crystal	space group	method	result
NaY3F10	Fm-3m	r²SCAN	energy offset between the first and second valence bands 0.00 eV
SrAgGa3	Cmcm	r²SCAN	E$_{form}$ -0.42 eV atom⁻¹